{"formula": "orthorhombic ordered Ge0.5Si0.5O2", "sg": "C222_1", "xc": "HSE06@PBE", "calculated minimum vertical band gap [eV]": 5.944}
{"formula": "monoclinic K2PbSiTe4(010) surface", "sg": "C2/m", "case": "thickness t = 10.5 Å", "xc": "PBE", "average nearest-neighbor distance ⟨d_NN⟩ [angstrom]": 2.943, "vertical distance between the film's topmost and bottommost nuclei [angstrom]": 9.736, "smallest interatomic separation [angstrom]": 2.495}
{"formula": "rhombohedral NaSbTe2(11-20) surface", "sg": "R-3m", "case": "thickness t = 8.7 Å", "xc": "PBE0@PBE", "ionization potential [eV]": 5.20}
{"formula": "HfSnO4", "sg": "I41md", "case": "(110) surface, 4.8 Å film", "xc": "MACE-MPA-0 (machine-learned potential)", "surface formation energy [J/m^2]": 1.07}
{"formula": "SnCuO2", "sg": "P4mm", "case": "sheet, 3 layers", "xc": "rVV10", "remark": "doubtful", "cleavage energy [J/m^2]": 0.43}
{"formula": "Ba2ZrSnP2Cl2", "case": "sheet", "xc": "HSE06", "calculated E_g [eV]": 0.94}
{"formula": "rhombohedral NiPt(10-10) surface", "sg": "R-3m", "case": "thickness t = 3.9 Å", "xc": "PBE", "density of states within about 0.2 eV of the Fermi energy [states/eV per atom]": 1.786, "spin polarization near E_F [%]": -60.19, "highest spin moment of any atom [Bohr magnetons]": 1.001}
{"formula": "LaYO3", "sg": "C2/m", "case": "(001) surface, 17.2 Å film", "xc": "r2SCAN", "electron affinity [eV]": 1.19}
{"formula": "rhombohedral CoNiSi4", "sg": "R-3m", "case": "Ru substituting for Co (RuCo), 1/4 substitution", "xc": "PBE", "remark": "doubtful: it includes the strain energy of another functional's geometry", "energy of substitution [eV]": 0.81}
{"formula": "tetragonal La2SbF2Cl", "sg": "P4mm", "case": "neutral F vacancy (VF), 24-atom simulation cell", "xc": "revPBE+D3(BJ)", "net spin magnetization integrated over the cell [Bohr magnetons]": 1, "highest spin moment of any atom [Bohr magnetons]": 0.057}
{"formula": "AgFeAs", "sg": "P4/nmm", "xc": "MACE-MPA-0 (machine-learned potential)", "mean atomic volume [Å^3/atom]": 15.4}
{"formula": "rutile TiO2", "sg": "P42/mnm", "case": "(100) surface, 6.9 Å film", "xc": "HSEsol", "electron affinity [eV]": 5.24, "experimental value": "TiO2 (rutile, P42/mnm): electron affinity 4 eV"}
{"formula": "W3MoSi8", "sg": "Pmmm", "case": "neutral W vacancy (site 1 of 2), 24-atom cell, from the pure elements", "xc": "PBE", "formation enthalpy [eV]": 3.18}
{"formula": "orthorhombic ordered HgSe0.4Te0.6", "sg": "Imm2", "xc": "PET-OMat-S (machine-learned potential)", "remark": "without LO-TO splitting", "maximum zone-center phonon frequency (no LO-TO splitting) [cm⁻¹]": 155}
{"formula": "rhombohedral BiSb3(11-20) surface", "sg": "R3m", "case": "thickness t = 6.6 Å", "xc": "PBE", "ionization potential [eV]": 4.34}
{"formula": "GaSe", "case": "neutral Se vacancy (VSe) in a sheet, 36-atom simulation cell", "xc": "HSE06@PBE", "remark": "doubtful", "ionization potential [eV]": 5.84}